Crystal, Case, Functional, Remark, Isotropic HFCC for lanthanum-139 [MHz], Anisotropic HF constant b of ¹³⁹La (defined by A∥ = a + 2b) [MHz]
A-La2O3, "O_i–Zr_La pair, charge +2, spin 1/2, about C1 symmetry, nucleus: La with 8 O at 2.30 to 2.88 Å, 2.88 Å from the atom with the most spin", HSE06 hybrid DFT, the isotropic part lacks core polarization, -14.7, -1.74